Calculated properties

| Crystal | Space group | Method | Result |
|---|---|---|---|
| Be3(AsO4)2·2H2O | #15 | DFT-r2SCAN | O 2p electron count per atom (filled states) 5.0; band center ε_2p − E_VBM of occupied O states -2.61 eV |
| Zn5Al7 | #25 | DFT-r2SCAN | worst-axis resistivity scaling figure of merit ρ0 × λ 8.42 ×10⁻¹⁶ Ω m² |